{"formula": "Fe8Ga", "sg": "R-3, #148", "case": "(02-21) facet", "xc": "DFT-r2SCAN", "specific surface energy [J m-2]": 2.4}
{"formula": "Li2In2SiS6", "sg": "Cc, #9", "case": "(11-1) facet", "xc": "DFT-r2SCAN", "remark": "may be polar", "specific surface energy [J m-2]": 0.5}
{"formula": "orthorhombic MgSiN2", "sg": "Pna21", "case": "(210) surface", "xc": "r2SCAN+rVV10", "specific surface energy [J m-2]": 2.4}
{"formula": "A15 Nb3Si", "case": "(100) facet", "xc": "DFT-r2SCAN", "specific surface energy [J m-2]": 2.3}
{"formula": "ScGe", "sg": "Cmcm", "case": "(001) surface", "xc": "DFT-r2SCAN", "specific surface energy [J m-2]": 1.3}
{"formula": "Cu8Mg4Ge4NTe15", "sg": "Cm, #8", "case": "(110) facet", "xc": "DFT-r2SCAN", "specific surface energy [J m-2]": 0.4}
{"formula": "La2IrGa", "sg": "P21/m", "case": "(10-1) surface", "xc": "DFT-r2SCAN", "specific surface energy [J m-2]": 0.7}
{"formula": "Ca2Ir", "sg": "Fm-3m", "case": "(111) surface", "xc": "DFT-r2SCAN", "specific surface energy [J m-2]": 0.7}
{"formula": "ScHfN", "sg": "P3m1, #156", "case": "(0001) facet", "xc": "DFT-r2SCAN", "specific surface energy [J m-2]": 1.7}
{"formula": "Zr5As2Te4", "sg": "C2/m", "case": "(101) surface", "xc": "r2SCAN+D4", "specific surface energy [J m-2]": 0.5}
{"formula": "Ti5Zn2Al", "sg": "P4/mmm", "case": "(001) surface", "xc": "DFT-r2SCAN", "specific surface energy [J m-2]": 1.8}
{"formula": "Zr5Se8", "sg": "Cm, #8", "case": "(100) facet", "xc": "r2SCAN+D4", "specific surface energy [J m-2]": 0.1}
{"formula": "Zn2GeSiAs4", "sg": "I-4, #82", "case": "(211) facet", "xc": "r2SCAN+rVV10", "specific surface energy [J m-2]": 0.9}
{"formula": "Sn3Sb4", "sg": "R-3m", "case": "(01-15) surface", "xc": "RPBE", "specific surface energy [J m-2]": 0.2}
{"formula": "Sr5Ta4O15", "sg": "P-3c1, #165", "case": "(0001) facet", "xc": "DFT-r2SCAN", "specific surface energy [J m-2]": 0.8}
{"formula": "Sr6PbO8", "sg": "Fm-3m", "case": "(210) surface", "xc": "DFT-r2SCAN", "specific surface energy [J m-2]": 1.0}
{"formula": "ZrCu4Ag", "sg": "F-43m, #216", "case": "(111) facet", "xc": "r2SCAN+rVV10", "specific surface energy [J m-2]": 2.0}
{"formula": "β′-molybdenum trioxide", "sg": "P21/c, #14", "case": "(001) facet", "xc": "r2SCAN+U", "remark": "may be polar", "specific surface energy [J m-2]": 1.5}
{"formula": "HfZrO", "sg": "P21/c, #14", "case": "(11-1) facet", "xc": "DFT-r2SCAN", "specific surface energy [J m-2]": 2.1}
{"formula": "Cu2MgIn2S5", "sg": "Cm", "case": "(312) surface", "xc": "r2SCAN+rVV10", "specific surface energy [J m-2]": 0.7}
{"formula": "Sb8Te9", "sg": "R-3m", "case": "(0001) surface", "xc": "r2SCAN+D4", "specific surface energy [J m-2]": 0.1}
{"formula": "Ca3PdCu", "sg": "P21/m, #11", "case": "(101) facet", "xc": "DFT-r2SCAN", "specific surface energy [J m-2]": 0.6}
{"formula": "Cu2HgSnTe3Se", "sg": "Cm, #8", "case": "(20-1) facet", "xc": "r2SCAN+rVV10", "specific surface energy [J m-2]": 0.5}
{"formula": "NaCl-type magnesium telluride", "case": "(100) facet", "xc": "DFT-r2SCAN", "specific surface energy [J m-2]": 0.3}
{"formula": "YPd6Si4", "sg": "P-6m2, #187", "case": "(30-31) facet", "xc": "DFT-r2SCAN", "specific surface energy [J m-2]": 1.4}
{"formula": "Ba3SrCa2W2O12", "sg": "P1, #1", "case": "(011) facet", "xc": "DFT-r2SCAN", "specific surface energy [J m-2]": 1.2}
{"formula": "Cu2HgSnTe3S", "sg": "Cm, #8", "case": "(010) facet", "xc": "r2SCAN+rVV10", "specific surface energy [J m-2]": 0.5}
{"formula": "Sc5HfC4", "sg": "C2/m, #12", "case": "(001) facet", "xc": "r2SCAN+rVV10", "specific surface energy [J m-2]": 1.6}
{"formula": "CaNbO3", "sg": "Pnma", "case": "(111) surface", "xc": "DFT-PBEsol", "specific surface energy [J m-2]": 1.4}
{"formula": "BeZn7In8P8S8", "sg": "P1, #1", "case": "(2-14) facet", "xc": "DFT-r2SCAN", "specific surface energy [J m-2]": 0.5}
{"formula": "Sc6MoO12", "sg": "R-3, #148", "case": "(21-31) facet", "xc": "DFT-r2SCAN", "specific surface energy [J m-2]": 1.0}
{"formula": "HfTi2N", "sg": "Cmmm", "case": "(100) surface", "xc": "DFT-r2SCAN", "specific surface energy [J m-2]": 2.1}